amorphous InGaO_x (In/Ga = 2/1), In atom (bonded to 6 O; 3.53 Å from the defect) at an O vacancy with one H 2.6 Å away (charge -1; as H on metal; the missing O was bonded to 2 In and 1 Ga; the metals nearest to the vacant site are In at 1.4 Å, In at 1.9 Å, Ga at 2.2 Å, In at 3.4 Å and In at 3.4 Å) by DFT-r2SCAN (remark: such values missed their lab check, which had only other elements; a learned potential made the glass; metals trap two of the electrons, and in HSE06 such forms are almost never as stable as charge +1) => ¹¹⁵In nuclear quadrupole coupling constant (C_Q) -89 MHz, asymmetry parameter η of the electric field gradient tensor 0.18
elementary step MoO2I2* → MoO2I* + I* on Al-covered Mo(110) with 14.3 preadsorbed Al atoms per nm², slab area 1.12 × 10⁻¹⁴ cm² per cell by rev-vdW-DF2 => dTS(Mo-I), breaking bond 5.03 Å, absolute value of the transition-state imaginary frequency, frozen slab 22 cm⁻¹, net adsorbate charge at the transition state from Bader analysis -3.97 e, ZPE(TS) − ZPE(reactant state) 0.01 eV
Ruddlesden-Popper Sr4Hf3O10, (001) film at -2% biaxial strain, space group P21/c by HSE06 on r2SCAN+rVV10 geometries (remark: not checked against measurements; the Ruddlesden-Popper cell can't hold tilts that may lower it) => calculated energy band gap 5.91 eV
pristine Cu(100), ordered monolayer of the thiol C7H8S (R-SH → RS* + ½ H2, R = benzyl), coverage 3.94 molecules nm⁻², 2 per surface cell by rev-vdW-DF2 (remark: without the metal adatoms that real thiolates bind) => avg. no. of bonds to substrate 4 per molecule, average adsorbate–substrate bond length d(S–Cu) 2.36 Å
amorphous Si3N4 with 4.3 NH2 and 4.3 NH per nm², band of the rock of NH2 bonded to Si (3 modes per cell) at the reacting site before the step N-H* + Hf(NMe2)4 → N-Hf(NMe2)3* + HNMe2, 1.2 nm² cell by DFT-PBEsol (remark: such values missed their lab check in r2SCAN+rVV10; one small patch, and a learned potential made the glass) => intensity-weighted average harmonic wavenumber 851 cm⁻¹
monoclinic HfO2 (P21/c), Be on Hf's site, charge 0, atom: Hf with 7 O at 2.03 to 2.27 Å and 1 Be at 2.78 Å, 2.8 Å from the defect by DFT-r2SCAN (remark: metastable, as the same atoms form a lower defect) => ground-state Bader charge of Hf 2.64 e, change in Hf Bader charge relative to the perfect crystal -0.01 e
tetragonal P4mm PbTiO3 (001) grown on a SrO-terminated SrRuO3(001) bottom electrode and capped with a Pt(001) top electrode, in short circuit, thickness 17 cation planes, TiO2 ending, SrRuO3 (cubic perovskite) and Pt (fcc) strained to fit the film, abrupt monodomain, downward polarization by RPBE on r2SCAN+rVV10 geometries (remark: not checked against measurements; carriers spilled into the film in r2SCAN+rVV10, so barriers and fields reflect a pinned band edge, not the interface) => Ez in the film (+z along the out-of-plane polarization) -2.8 MV/cm
amorphous In-Ga-Zn-O (In:Ga:Zn = 5:1:6), In atom (with a share of the trapped electrons; neighbours O at 2.08, 2.20, 2.24 and 2.25 Å; nearest metal Zn at 2.71 Å; 2.08 Å from the defect) at an O vacancy (charge 0; the missing O was bonded to 3 In and 1 Zn; nearest metals Zn at 1.6 Å, In at 2.1 Å, In at 2.3 Å, In at 2.8 Å and In at 2.9 Å) by LAK ΔSCF on r2SCAN geometries (remark: not checked against measurements; a learned potential made the glass) => XPS chemical shift ΔEb of the In 3d level relative to its mean in the defect-free film -0.59 eV
otherwise H-terminated Si(111), band of the scissor of BH2 bonded to Si (one mode per cell) at the reacting site after the step BH3(g) → BH2* + H* (at two neighbouring top atoms (bare Si and bare Si)), computational cell 1.2 nm² in area by r2SCAN+rVV10 (remark: not checked against measurements; the product may have lower forms) => surface-normal component of the infrared intensity per cell 9.6 km/mol
NH3 adsorbed on Ru(0001) precovered with 3.1 Me-amd per nm², 1.59 nm² cell, Me-amd: N,N'-dimethylacetamidinate by rev-vdW-DF2 (remark: this method missed its lab check on clean surfaces) => adsorption energy (negative values indicate binding) -0.54 eV
α-cristobalite SiO2(101) with 4.9 ≡Si-OH per nm² (one OH per surface Si bearing it), etch step (*CH2)(*O)2SiF + HF(g) + NH3(g) → (*O)2SiF2 + *CH3 + NH3(g) (HF breaking the Si-C back bond, with NH3 as the proton's relay; CH2 in place of one of the site's O neighbours), periodic surface cell, 1.63 nm² in area by ωB97M-V//r2SCAN+rVV10 with a CCSD(T) cluster correction (remark: not checked against measurements) => joint adsorption energy of both molecules prior to reaction, with negative values for bound states -1.33 eV, energy of reaction between the separated reactants and the separated products -0.58 eV, ΔE from separated reactants to adsorbed products, prior to desorption -1.09 eV, desorption energy of the product molecule 0.51 eV
beta-Ga2O3 (C2/m), Al on Ga's site next to Zn on Ga's site, charge 0, spin 1/2, on the Ga site with 4 O at a mean 1.84 Å and the Ga site with 6 O at a mean 2.00 Å, about C1 symmetry, nucleus: O with 1 Ga at 1.91 Å, 1 Al at 1.96 Å and 1 Zn at 2.03 Å, with the most spin by DFT-HSE06 => l = 1 component of the spin population in the atom's PAW sphere 0.607 electrons
α-quartz GeO2, Al–Al defect pair (Al(Ge)–Al(Ge)), charge -1, spin 1/2, about C1 symmetry, nucleus: Al with 4 O at 1.72 to 1.83 Å, part of the defect, 1.83 Å from the atom with the most spin, mean of 2 alike by PBEsol on HSE06 geometries => ²⁷Al quadrupolar coupling constant 8.28 MHz, spin-up minus spin-down electron count in the atom's Voronoi cell -0.007 electrons
hexagonal TaN (P-62m), In interstitial (In(i)) by RPBE on r2SCAN geometries (remark: not checked against measurements; may not be converged with the cell's size; it pushes an atom of N off its site) => solution energy of In relative to bulk In 11.44 eV
ZrO2(-111) (monoclinic, hydroxylated, bridging OH at 4.5 nm⁻²), surface Zr atom (bonded to 6 O, and to S of the adsorbate; 1.6 Å below the adsorbate-free surface's top heavy atom) beside intact adsorbed PhSH, areal coverage of 0.75 per square nanometer by PBEsol ΔSCF on r2SCAN+rVV10 geometries (remark: its lab check passed, but had no case like this; at best metastable, as a reacted form is lower; less sure for a transition metal in a compound) => binding energy offset of the zirconium 3d5/2 photoemission peak from the substrate's own peak -0.29 eV
single Au adatom on Pt(111) with both in-plane lattice constants reduced by 3% by transition-state theory on RPBE (remark: not checked against measurements; the adatom is partly embedded, or the surface buckles under it; probably depends on the cell's size; the prefactor is assumed, and may be tenfold off; only a scale, as the barrier is under 3 kT) => k_hop per path along the easiest direction (T = 250 °C) 7e+11 s⁻¹, k_hop per path along the easiest direction (T = 400 °C) 1.7e+12 s⁻¹
HfSiO4 (I41/amd), La on Hf's site next to P on Si's site, charge +1, spin 1/2, about C2v symmetry, nucleus: Si with 4 O at 1.61 to 1.62 Å, 4.18 Å from the atom with the most spin, mean of 2 alike by DFT-HSE06 => spin-up minus spin-down electron count in the atom's Voronoi cell -0.004 electrons, net s-electron spin within the atom's projector augmented-wave sphere -0.001 electrons, l = 1 component of the spin population in the atom's PAW sphere -0.002 electrons
ZrHfO4 (Pc), Ga–H defect pair (Ga(Hf)–H(i)), polar orthorhombic phase, Hf and Zr in alternate (001) planes, charge -1, spin 1/2, about C1 symmetry, nucleus: O with 1 Ga at 1.87 Å, 1 Hf at 2.08 Å and 1 Zr at 2.13 Å, 1.87 Å from the atom with the most spin by DFT-HSE06 (remark: this charge is never the stable one) => l = 1 component of the spin population in the atom's PAW sphere 0.043 electrons
amorphous In-Ga-Zn oxide (In:Ga:Zn = 1:4:1), Ga atom (bonded to 5 O; 3.86 Å from the defect) at an O vacancy holding one H (charge +1; as H on metal; the missing O was bonded to 1 In and 3 Ga; nearest metals Ga at 1.9 Å, Ga at 2.1 Å, Ga at 2.5 Å, In at 2.5 Å and Ga at 3.2 Å) by HSE06 on r2SCAN geometries (remark: such values missed their lab check; a learned potential made the glass) => NQCC C_Q for Ga-71 -18.8 MHz
O vacancy with added N near the interface of amorphous Al2O3 on ZnO(11-20), in the amorphous Al2O3, 0.5 Å away from interface 1 by DFT-HSE06 (remark: one site in one model; the defect moves or rebonds away from this site) => net magnetic moment (spin only) in charge state +4 1 μ_B, nearest-neighbor distance of the N atom, to O, charge state +4 1.283 Å, atomic charge of N in the intrinsic atomic orbital basis, charge state +4 0.10 e, largest Hirshfeld atomic magnetic moment, on N, in charge state +4 0.51 μ_B
Pd_3 cluster on a 1T-PtSe2 monolayer, minimum-energy configuration found, non-reacted with the surface by DFT-PBEsol (remark: the same calculation in r2SCAN+rVV10 missed its lab check; a much lower form may have been missed; rests on an intact structure that is metastable against reacting with the surface; the heaped form may be barely stable, or a saddle) => −E_form per atom of the adsorbed cluster, relative to isolated adatoms (positive = stable) 0.24 eV, E_(N−1) + E1 − EN (adsorbed clusters and isolated adatom) 0.53 eV, formation energy per atom relative to the bulk metal 1.36 eV, Eb/n relative to isolated gas-phase atoms (positive = bound) 3.08 eV
gas-phase ligand exchange PtH2(CH3)Cp + BH3 → PtH3Cp + BH2CH3 by CCSD(T)//ωB97X-D3(BJ) (remark: not checked against measurements; a lower saddle may exist; part of the path wasn't followed, so the barrier may be higher; its basis overbinds saddles with such heavy atoms, so the barrier is probably too low) => enthalpy of the singlet transition state relative to the separated reactants at 298 K 69.4 kJ/mol
cubic AlNi3 (Pm-3m), randomly distributed Ni vacancies, 16% of Ni sites or 12.0 defects per 100 total sites, initial magnetic moments parallel, no phonons, isotropic average by r2SCAN + Kubo-Greenwood on PBEsol geometries (remark: over 15% unsure, as the sampled cells differ; spin-orbit coupling, which is left out, would probably raise it; any ferromagnetism of this host is weak, and may not be real; a cell changed shape, which a film might not allow; this functional tends to overestimate metals' moments) => single-spin-channel residual resistivity ρ0 (spin parallel to the initial magnetisation) 100 uOhm cm, single-spin-channel residual resistivity ρ0 (spin antiparallel to the initial magnetisation) 190 uOhm cm
m-phase HfO2 (P21/c) containing aluminum at 6.25% and niobium at 6.25% of all cations, film constrained in plane to the (001) net of the polar phase, biaxially strained by -2%, own lowest-energy orientation, alloy modeled by one Hf28Al2Nb2O64 SQS by HSE06 on r2SCAN+rVV10 geometries (remark: not checked against measurements) => shift of the highest occupied level from its position in the polar Pca2_1 film, using anion alignment -0.05 eV, E_CBM − E_CBM(polar Pca21 film), aligned at the anions -0.13 eV
Ti-doped rutile GeO2 (P42/mnm) with 4.17% of the Ge sites substituted (1.5×10²¹ cm⁻³), neutral dopants in a periodic supercell, undoped r2SCAN lattice parameters, without SOC by LAK on r2SCAN geometries (remark: not checked against measurements) => number of mobile carriers per dopant in the bands of the host 0.00
gaseous BiCl3, name: bismuth trichloride by binary-encounter-Bethe (BEB) theory on G0W0 levels//ωB97X-D3(BJ) (remark: not checked against measurements) => total cross section for ionization by electron impact at 100 eV 14.0 Å², total cross section for ionization by electron impact at 200 eV 10.5 Å², total cross section for ionization by electron impact at 500 eV 5.91 Å², total cross section for ionization by electron impact at 1000 eV 3.51 Å²
tetragonal Ta4N3 (I4/mmm) by DFT-r2SCAN => a-axis length 4.386 Å, c-axis lattice parameter 8.591 Å
Si2N2O glass, reaction Si-O + H2S → Si-SH + H-O of one molecule with one Si-O bond, representative scissile bond of 1.61 Å, attacked Si center bearing 1 O and 3 N, departing O 2-fold coordinated by Si with a bond angle of 163° by r2SCAN on r2SCAN+rVV10 geometries (remark: not checked against measurements; a learned potential made the glass; other bonds change too) => energy of the molecular precursor state relative to the gas-phase molecule plus the empty glass 1.26 eV
stibnite Sb2S3, H interstitial (H(i)) by DD-RSH-CAM (remark: a lower state may be missing; this method missed its lab check) => maximum stable charge state, q_max 1 e, minimum stable charge state -1 e
O_i near the amorphous SiO2/amorphous InGaZnO4 interface, model 2, within the a-InGaZnO4 film, 4.0 Å away from interface no. 2, (2 In, 1 Zn)-coordinated at net charge +2, (2 In, 1 Zn)-coordinated at net charge -2 by TASK (remark: one site in one model; one charge is only metastable; the glass itself may hold the carrier; the defect moves or rebonds away from this site; the same calculation in HSE06 missed its lab check) => E(+2/+1) − EV, with EV of amorphous InGaZnO4 -0.55 eV
all-amorphous Al2O3-on-InGaZnO4 stack, O atom (bonded to 1 Ga at 1.81 Å, 1 Zn at 1.91 Å and 1 In at 2.21 Å; 5.6 Å from the defect's centre; 1.7 Å into the amorphous InGaZnO4 from the interface) at an O vacancy with added 2 H (charge +4; 1.9 Å into the amorphous InGaZnO4 from the interface) in a stack by r2SCAN ΔSCF on HSE06 geometries (remark: atoms' shifts narrowly missed their lab check; one small model of the interface; includes a wider rearrangement of the stack; atoms move off their sites; the passivant doesn't stay bonded at the defect) => O 1s CLS vs. mean BE inside defect-free a-InGaZnO4 0.38 eV
α-Al2O3, Si–Si defect pair (Si(Al)–Si(Al)), charge -1, spin 1/2, about C3 symmetry, nucleus: Si with 3 O at 1.63 Å and 1 Si at 2.15 Å, part of the defect, 2.15 Å from the atom with the most spin by DD-PBE0 on HSE06 geometries (remark: this charge is never the stable one; the isotropic part lacks core polarization) => isotropic part of the ²⁹Si hyperfine tensor -6.10 MHz, anisotropic ²⁹Si hyperfine constant b (A∥ = a + 2b) -1.08 MHz